{"formula": "a single Cl adatom on Rh(111)", "xc": "transition-state theory on PBEsol", "remark": "the same calculation in r2SCAN+rVV10 missed its lab check on barriers", "rate per path of hopping in the easiest direction (25 °C) [s⁻¹]": 1.5e+09, "rate per path of hopping in the easiest direction (100 °C) [s⁻¹]": 7.1e+09, "rate per path of hopping in the easiest direction (250 °C) [s⁻¹]": 4.3e+10, "rate per path of hopping in the easiest direction (400 °C) [s⁻¹]": 1.2e+11}